r2SCAN+rVV10 run on single Al adatom at an A step (with a square microfacet) of Re(0001) (remark: this method missed its lab check on metal adatoms) finished: Ead at the lower side of the step edge (isolated-atom reference, negative = stable) = -5.172 eV
r2SCAN+rVV10 run on isolated Pd atom adsorbed at the B-type ledge of Ag(111) (triangular microfacet geometry) (remark: this method missed its lab check on metal adatoms) finished: Ead at the lower side of the step edge (isolated-atom reference, negative = stable) = -3.901 eV
r2SCAN+rVV10 run on single Ag adatom at an A step (with a square microfacet) of Cu(111) (remark: this method missed its lab check on metal adatoms) finished: Ead at the lower side of the step edge (isolated-atom reference, negative = stable) = -3.227 eV
RPBE run on a single Al adatom at a B step (with a triangular microfacet), with Ag in every second site of its edge, of Al(111) (remark: the same calculation in r2SCAN+rVV10 missed its lab check on metal adatoms; the adatom is metastable, as it's lower once it enters or rearranges the surface; the added element's arrangement is assumed) finished: Ead at the lower side of the step edge (isolated-atom reference, negative = stable) = -2.816 eV
RPBE run on isolated Fe atom adsorbed at the B-type ledge of Ir(111) (triangular microfacet geometry) (remark: the same calculation in r2SCAN+rVV10 missed its lab check on metal adatoms) finished: Ead at the lower side of the step edge (isolated-atom reference, negative = stable) = -4.492 eV
RPBE run on a single Ru adatom at a close-packed step of Ni(100) (remark: the same calculation in r2SCAN+rVV10 missed its lab check on metal adatoms; the adatom is metastable, as it's lower once it enters or rearranges the surface) finished: Ead at the lower side of the step edge (isolated-atom reference, negative = stable) = -4.927 eV
RPBE run on single Zn adatom at an A step (with a square microfacet) of Rh(111) (remark: the same calculation in r2SCAN+rVV10 missed its lab check on metal adatoms) finished: Ead at the lower side of the step edge (isolated-atom reference, negative = stable) = -1.962 eV
PBEsol run on a single Ti adatom at a B step (with a triangular microfacet) of Mg(0001) (remark: the same calculation in r2SCAN+rVV10 missed its lab check on metal adatoms; the adatom is metastable, as it's lower once it enters or rearranges the surface) finished: Ead at the lower side of the step edge (isolated-atom reference, negative = stable) = -3.380 eV
RPBE run on isolated Zr adatom at a close-packed step edge of Nb(110) (remark: the same calculation in r2SCAN+rVV10 missed its lab check on metal adatoms; the slab's magnetism may be an artefact) finished: Ead at the lower side of the step edge (isolated-atom reference, negative = stable) = -5.902 eV
PBEsol run on isolated Au atom adsorbed at the B-type ledge of Os(0001) (triangular microfacet geometry) (remark: the same calculation in r2SCAN+rVV10 missed its lab check on metal adatoms) finished: Ead at the lower side of the step edge (isolated-atom reference, negative = stable) = -4.207 eV
r2SCAN+rVV10 run on single Mo adatom at an A step (with a square microfacet) of Pt(111) (remark: this method missed its lab check on metal adatoms; the adatom is metastable, as it's lower once it enters or rearranges the surface; functionals disagree on its spin; the slab's magnetism may be an artefact) finished: Ead at the lower side of the step edge (isolated-atom reference, negative = stable) = -5.808 eV
r2SCAN+rVV10 run on isolated Mo adatom at a close-packed step edge of V(110) (remark: this method missed its lab check on metal adatoms; the adatom is metastable, as it's lower once it enters or rearranges the surface) finished: Ead at the lower side of the step edge (isolated-atom reference, negative = stable) = -5.341 eV
r2SCAN+rVV10 run on isolated Zr adatom at a close-packed step edge of Mo(110) (remark: this method missed its lab check on metal adatoms; the slab's magnetism may be an artefact) finished: Ead at the lower side of the step edge (isolated-atom reference, negative = stable) = -6.875 eV
r2SCAN+rVV10 run on isolated Mo adatom at a close-packed step edge of Pd(100) (remark: this method missed its lab check on metal adatoms; the adatom is metastable, as it's lower once it enters or rearranges the surface; the slab's magnetism may be an artefact) finished: Ead at the lower side of the step edge (isolated-atom reference, negative = stable) = -4.996 eV